free-standing (100) slab of polar orthorhombic (Pca21) ZrO$_{2}$ with 6 cation layers, polar along c, 1×2 lateral cell, bare faces, 2 Dy for Zr with 1 O vacancy per 51 Å², dopants in the innermost layers by PBEsol on r²SCAN+rVV10 geometries (remark: not checked against measurements; the doped film is only metastable; includes a rearrangement of a face) => solution energy (taking up bixbyite Dy2O3 and giving off monoclinic ZrO2) 0.515 eV per Dy, magnitude of the change on doping in the vacuum-level step 0.29 eV